Calculated properties

bare Ru(0001) surface, surface Ru atom (bonded to 9 Ru, and to O of the adsorbate; 0.1 Å above the adsorbate-free surface's top heavy atom; one of 4 alike) beside reacted O2 (split into 2 × O (on Ru)), θ = 0.99 nm⁻²
functional: PBEsol ΔSCF on r²SCAN+rVV10 geometries
remark: other products may be lower
ruthenium 3d5/2 electron binding energy below the Fermi level after calibration against a single experimental peak: 279.97 eV
ruthenium 3d5/2 core-electron binding energy shift (ΔCEBE) from the same level in the substrate: -0.03 eV

clean (110) surface of RuAl, surface Ru atom (bonded to 6 Al and 4 Ru, and to Br of the adsorbate; 0.1 Å above the adsorbate-free surface's top heavy atom; one of 4 alike) beside intact adsorbed TiBr4, θ = 1.00 nm⁻²
functional: RPBE ΔSCF on r²SCAN+rVV10 geometries
remark: its lab check passed, but had no case like this; partly dissociated, with a bond stretched by over 18%; its calibration, in a metal, may not carry over; at best metastable, as a reacted form is lower
ruthenium 3d5/2 electron binding energy below the Fermi level after calibration against a single experimental peak: 278.67 eV